DFT results

Crystal & Space group & Method & Remark & net spin moment [μ_B/atom] \\
\hline
LuZn$_{11}$ & Pm$\bar{3}$m & r²SCAN & - & 0.00 \\
CdTeS$_3$ & P2$_1$/c & r²SCAN & - & 0.00 \\
YAu$_3$P$_2$ & C2/m & r²SCAN+rVV10 & - & 0.00 \\
Ti$_2$O$_3$ & P2$_1$ & r²SCAN+U & - & 0.40 \\
Y$_6$B & Pmma & r²SCAN & the magnetic order is undecided & 0.48 \\
CrFe$_5$C$_3$ & P2/m & GGA-PBEsol & - & 0.91 \\
La2Re3O9 & P-3c1 & HSE & - & 0.00 \\
VMnSb & P4/nmm & r²SCAN+rVV10 & - & 0.00 \\
ZnAlN & Pm & r²SCAN & - & 0.00 \\
Hf$_3$Mn$_2$GaN & Imma & r²SCAN & the magnetic order is undecided & 0.00 \\
LaCoC & P4/mmm & r²SCAN & - & 0.00 \\
Ba$_2$GeSiP$_4$ & P1 & r²SCAN & - & 0.00 \\
TiAs & Fm$\bar{3}$m & r²SCAN+rVV10 & - & 0.00 \\
HfNbSi$_2$ & Pmmn & r²SCAN & - & 0.00 \\
Zn$_5$O$_4$ & P1 & r²SCAN & - & 0.00 \\
SrMnN$_2$ & P2$_1$ & r²SCAN & the magnetic order is undecided & 0.00 \\
ordered Ge$_{0.75}$Si$_{0.25}$ & R$\bar{3}$ & r²SCAN & - & 0.00 \\
HfO(C2O4) & C2/c & r²SCAN+rVV10 & - & 0.00 \\
Ni$_3$In$_2$Bi$_5$ & P$\bar{1}$ & r²SCAN+rVV10 & - & 0.00 \\
ScIn$_3$O$_6$ & P2/c & r²SCAN & - & 0.00 \\
Zn3ZrS5 & Pnma & r²SCAN+rVV10 & - & 0.00 \\
AgCuFeCrO$_4$ & Pmm2 & r²SCAN+U & - & 0.00 \\
LiBe2H3(BH4)2 & I-4 & r²SCAN & - & 0.00 \\
WReC2 & R-3m & r²SCAN & - & 0.00 \\